| Compound | Symmetry | Functional | Result |
|---|---|---|---|
| K2AcPuSe4 | P2/m | r²SCAN+rVV10 shifted to the HSE06 gap | zero-frequency electronic refractive index 2.14; high-frequency dielectric constant 4.60; real part of the complex refractive index at 589 nm 2.24; long-wavelength refractive-index anisotropy 0.155; birefringence (λ = 589 nm) 0.206; E_onset (direct absorption, α = 1/μm) 2.85 eV |
| IrCuAu | P4/nmm | r2SCAN meta-GGA | real part ε1 of the complex permittivity for 633 nm light -15; Im(ε) at 633 nm 28 |
| C7H9Cl4Hg2NO | P-1 | r²SCAN+rVV10 | C45 0.8 GPa; C46 -0.5 GPa; C56 0.5 GPa |
| BeGaVO4 | Cmcm | r²SCAN+U shifted to the HSE06 gap | zero-frequency electronic refractive index 1.95; high-frequency dielectric constant 3.80; real part of the complex refractive index at 589 nm 1.99; long-wavelength refractive-index anisotropy 0.140; birefringence (λ = 589 nm) 0.156; Abbe number 35 |
| MgGa2TeSe3 | P1 | HSE06 hybrid DFT | computed smallest direct band-gap energy Eg,dir 2.63 eV; computed Eg (with SOC) 2.49 eV; computed direct gap Eg,dir with spin-orbit coupling included 2.49 eV |
| LiAc2MoO6 | P21/c | r²SCAN+U | energy above hull (E_hull) 0.0 meV atom⁻¹; ρ 8.28 g cm⁻³; formation energy E_f calculated with spin–orbit coupling (SOC) -3.027 eV/atom |
| Sr4AsS2Cl | I4/mmm | HSE06 hybrid DFT | computed VBM–CBM gap 1.9 eV |
| Hf2BCl2 | R-3m | r²SCAN+rVV10 | average partial charge on hafnium by Bader partitioning 1.84 e; average partial charge on boron by Bader partitioning -2.22 e; average partial charge on chlorine by Bader partitioning -0.73 e |